DFT (r2SCAN) run on Na2FrF3 (I4/mmm, tetragonal) finished: distance between the nearest sodium and fluorine atoms = 2.20 Å, distance between the nearest francium and fluorine atoms = 3.06 Å
DFT (r2SCAN) run on Rh2ScGe (Cmcm, orthorhombic) finished: distance between the nearest rhodium and germanium atoms = 2.51 Å, distance between the nearest scandium and rhodium atoms = 2.77 Å
r2SCAN+rVV10 run on Bi3Zn2Sr2 (C2/m, monoclinic) finished: distance between the nearest zinc and bismuth atoms = 2.78 Å, distance between the nearest strontium and bismuth atoms = 3.32 Å
DFT (r2SCAN) run on Zr2Zn3Ga3 (Pmmm) finished: first-neighbor distance r(Zn–Zn) = 2.79 Å, distance between the nearest zinc and gallium atoms = 2.81 Å, distance between the nearest zirconium and gallium atoms = 2.82 Å
r2SCAN+rVV10 run on IrRhSr2Ge2 (Ibam, orthorhombic) finished: distance between the nearest iridium and germanium atoms = 2.46 Å, distance between the nearest rhodium and germanium atoms = 2.47 Å, distance between the nearest strontium and germanium atoms = 3.21 Å
r2SCAN+rVV10 run on Ba2In2Sb3 (C2/m) finished: distance between the nearest indium and antimony atoms = 2.82 Å, distance between the nearest barium and antimony atoms = 3.49 Å
r2SCAN+rVV10 run on vacancy-ordered double perovskite ZrCs2I6 finished: distance between the nearest zirconium and iodine atoms = 2.86 Å, distance between the nearest cesium and iodine atoms = 4.10 Å
r2SCAN+rVV10 run on FrEuBi (P4/nmm) finished: distance between the nearest europium and bismuth atoms = 3.33 Å, distance between the nearest francium and bismuth atoms = 3.97 Å
DFT (r2SCAN) run on Ac2RuO6 (P21/c) finished: distance between the nearest ruthenium and oxygen atoms = 1.89 Å, distance between the nearest actinium and oxygen atoms = 2.49 Å
DFT (r2SCAN) run on AlGa4Ag3Ba2 (P-4m2, tetragonal) finished: distance between the nearest silver and gallium atoms = 2.69 Å, distance between the nearest gallium and aluminum atoms = 2.69 Å, distance between the nearest barium and silver atoms = 3.48 Å
DFT (r2SCAN) run on Ga3Co8Ti4Ge (R-3m, rhombohedral) finished: distance between the nearest cobalt and germanium atoms = 2.50 Å, distance between the nearest titanium and cobalt atoms = 2.50 Å, distance between the nearest cobalt and gallium atoms = 2.51 Å
r2SCAN+rVV10 run on VAgTl2Se4 (Fddd, orthorhombic) finished: distance between the nearest vanadium and selenium atoms = 2.29 Å, distance between the nearest silver and selenium atoms = 2.62 Å, distance between the nearest thallium and selenium atoms = 3.21 Å
DFT (r2SCAN) run on RuY3Si2 (Pnma, orthorhombic) finished: distance between the nearest ruthenium and silicon atoms = 2.47 Å, distance between the nearest yttrium and ruthenium atoms = 2.78 Å, distance between the nearest yttrium and silicon atoms = 2.95 Å
DFT (r2SCAN) run on Fe4Sc11 (Fm-3m, cubic) finished: distance between the nearest scandium and iron atoms = 2.60 Å
DFT (r2SCAN) run on Ag2Au (C2/m) finished: first-neighbor distance r(Ag–Ag) = 2.88 Å, first-neighbor distance r(Au–Au) = 2.88 Å
r2SCAN+rVV10 run on C15H10ClFO3S (P-1) finished: distance between the nearest carbon and hydrogen atoms = 1.08 Å, distance between the nearest carbon and fluorine atoms = 1.34 Å, distance between the nearest carbon and oxygen atoms = 1.36 Å, first-neighbor distance r(C–C) = 1.37 Å, distance between the nearest oxygen and sulfur atoms = 1.44 Å, distance between the nearest carbon and chlorine atoms = 1.74 Å